| Crystal | Symmetry | System | Functional | Remark | Result | experiment |
|---|---|---|---|---|---|---|
| VSnS$_2$Se$_2$ | No. 164 | Ga substitutional on vanadium, 1 in every 4 substituted | rVV10 | - | substitution energy 1.23 eV | - |
| Fe4Rh5Zn | P4/mmm | (110) surface, 8.4 Å film | HSE06 | - | workfunction 4.61 eV | - |
| SrCoGe2 | R-3m | (11-20) surface, 8.0 Å film | PBEsol | doubtful | largest local spin magnetic moment μ$_{spin}$ 0.000 Bohr magnetons; spin polarisation in the vicinity of the Fermi level -1.51 % | - |
| AgMnSnSe4 | Imma | neutral Mn vacancy, 28-atom cell | PBEsol | - | average outward relaxation of the first-neighbor shell around the defect 0.043 Å; largest displacement of a host atom 0.255 Å | - |
| ZrTiGe$_2$O$_8$ | No. 3 | neutral Ge monovacancy (site 2 of 2), simulation box of 24 atoms | mBJ | - | net spin magnetisation per cell 4 Bohr magnetons; largest local spin magnetic moment μ$_{spin}$ 0.767 Bohr magnetons | - |
| Rb2Sc2Bi2Se | I4/mmm | - | r²SCAN | - | N(E) within ~0.4 eV of E$_F$ 0.249 states/eV per atom | - |
| Mg$_5$Pd | No. 157 | Ni substitutional on Pd, 1 in every 12 substituted | PBEsol | - | substitution energy 1.52 eV | - |
| HoAu$_2$(0 0 1) surface | No. 139 | 4.5-Å-thick slab | PBEsol+SOC | doubtful | N(E) within ~0.2 eV of E$_F$ 1.370 states/eV per atom | - |
| La$_2$Ir | - | film, in (10$\bar{1}$0) orientation,, t ≈ 11 Å, outermost La atoms replaced with Lu | TM | - | N(E) within ~0.2 eV of E$_F$ 0.738 states/eV per atom | - |
| Bi$_3$AsS$_3$(0 1 0) surface | No. 11 | 10.3-Å-thick slab | TASK | - | VBM depth below vacuum 4.61 eV | - |
| Fe$_5$Al$_4$Si(1 0 1) surface | No. 123 | 11.0-Å-thick slab | PBEsol | - | workfunction 4.14 eV | - |
| Ba3Au4Cu2 | C2/m | (001) surface, 8.7 Å film | PBEsol | - | surface energy 0.54 J/m^2 | - |
| scheelite-type barium molybdate | No. 88 | - | WC | - | calculated largest E$_g$ near the Fermi energy 3.994 eV; calculated HOMO-LUMO gap 3.994 eV | optical gap = 4.5 eV (scheelite, powder, ball-milled 5 h at 500 rpm, crystallite size 24 nm, UV-Vis absorption) |
| Cs$_3$RbBa$_4$As$_2$Sb$_2$ | No. 107 | - | RS-DDH | - | calculated electronic band gap 1.46 eV | - |
| NaBiHf$_2$O$_6$ | No. 44 | neutral native Na interstitial, simulation box of 30 atoms | HSE06 | doubtful: a hybrid seldom loses a moment, so this one has probably kept a false state from its start | calculated largest E$_g$ near the Fermi energy 3.101 eV; calculated HOMO-LUMO gap 0.000 eV; net spin magnetisation per cell 0.000 Bohr magnetons; largest local spin magnetic moment μ$_{spin}$ 0.000 Bohr magnetons | - |
| MoRuGe | - | film, in (11$\bar{2}$0) orientation,, thickness ≈ 8 Å, indices referred to the ordered cell, W substituted for the outermost Ru | PBEsol | - | N(E) within ~0.2 eV of E$_F$ 0.671 states/eV per atom | - |
| InGa$_3$PSb$_3$ | No. 1 | - | r²SCAN | - | E$_{form}$ -0.23 eV atom⁻¹ | - |
| γ-pentaniobium trisilicide | - | Rh substitutional on Nb (8-fold site), 1 in every 20 substituted | HSE06 | - | N(E) within ~0.4 eV of E$_F$ 0.527 states/eV per atom | - |
| RuCu3Zn4 | P4/mmm | neutral Zn vacancy, 32-atom cell | r2SCAN+SOC | - | N(E) within ~0.4 eV of E$_F$ 0.348 states/eV per atom | - |
| PdHgRh$_2$O$_6$ | No. 65 | - | PBEsol+DMFT | - | maximum dynamically screened moment of a d shell in the paramagnetic state 0.283 Bohr magnetons; largest instantaneous d-shell magnetic moment 1.322 Bohr magnetons | - |
| Cs4Sb2O5 | Cm | - | PBEsol | - | E$_{form}$ -1.56 eV atom⁻¹ | - |
| ScPdSi(11$\bar{2}$0) surface | No. 187 | 8.4-Å-thick slab | r2SCAN+SOC | - | workfunction 4.09 eV | - |
| Ti$_5$V$_3$C$_2$N$_2$(0 1 0) surface | No. 8 | 3.4-Å-thick slab | r2SCAN+rVV10 | doubtful: the cells may be in different spin or electronic states, so their differences needn't come from the stated change | surface energy 2.78 J/m^2 | - |
| InSiTe$_3$ | No. 162 | - | vdW-DF-cx | - | E$_{form}$ -0.22 eV atom⁻¹ | - |